Calculated properties

When La2PtAl (Amm2) is calculated with r2SCAN, the net magnetization is 0.057 T and the spin polarisation at the Fermi level is 0.0 %. When RbPd(SO4)2 (C2/m) is calculated with r2SCAN, the net magnetic moment μ is 0.0 μ_B/atom. When HfOS (P213) is calculated with r2SCAN, the single-crystal elastic constant C11 is 236 GPa, the single-crystal elastic constant C12 is 109 GPa and the single-crystal elastic constant C44 is 65.8 GPa. We ran r2SCAN on SrNi6Al12 (R-3m) and found that its ω_p is 2.55 eV, its root-mean-square Fermi velocity is 3.53 ×10⁵ m/s, its ρλ is 30.0 ×10⁻¹⁶ Ω m², its ω_p,min is 2.25 eV, its largest principal plasma frequency is 3.05 eV and its product of bulk resistivity and mean free path (ρ_0λ) along the optimal axis is 22.9 ×10⁻¹⁶ Ω m². When Pd3Au3In (R-3m) is calculated with r2SCAN (remark: elastically unstable), the single-crystal elastic constant C11 is 213 GPa, the single-crystal elastic constant C12 is 111 GPa, the single-crystal elastic constant C13 is 84.2 GPa, the single-crystal elastic constant C33 is 251 GPa, the single-crystal elastic constant C44 is 28.3 GPa and the single-crystal elastic constant C14 is 40.6 GPa. When LaRhSbO6 (P312) is calculated with r²SCAN shifted to the HSE06 gap, the calculated energy difference ΔE (absorption onset minus band gap) is 0.10 eV, the photon energy at which the direct absorption coefficient reaches 10 μm⁻¹ is 2.01 eV, the absorption coefficient at 589 nm from direct transitions is 26 per μm and the theoretical maximum power conversion efficiency of a 0.5 μm thick solar cell from direct absorption is 19.2 %. When Sr2Rh5Bi4 (Fmmm) is calculated with r2SCAN, the minimum Rh–Bi interatomic distance is 2.67 angstrom and the minimum Sr–Bi interatomic distance is 3.47 angstrom. We ran r2SCAN on CaAu12 (I4/mmm) and found that its ΔE_f is -0.2 eV atom⁻¹.